Computed values

| crystal | symmetry | case | theory | ρ [g cm⁻³] | atomisation energy per atom [eV per atom] |
|---|---|---|---|---|---|
| triclinic HfMo₃O₆ | No. 2 | NM calculation | r²SCAN | 7.05 | 6.29 |